First-principles data

Rh$_{3}$Ag [Pm-3m, no. 221] by PBEsol -> density 12.11 g/cm³, mean distance to the nearest neighbour 2.723 Å, lattice constant a 3.852 Å, mean distance from Rh to its 12 nearest neighbours 2.723 Å, mean distance from Ag to its 12 nearest neighbours 2.723 Å
cassiterite (SnO$_{2}$), under biaxial strain of +0.75% in the (001) plane by HSE06@PBE -> calculated smallest direct gap 2.674 eV; vs measured: unstrained SnO2 (P42/mnm): band gap = 3.6 eV (bulk)